Simulation summary

formula & case & functional & net magnetic moment [μB per atom] \\
\hline
PtCu & (11-20) film, about 10 Å thick ({110} on the underlying cubic axes), with Co for the outermost Cu & PBE & 0.38 \\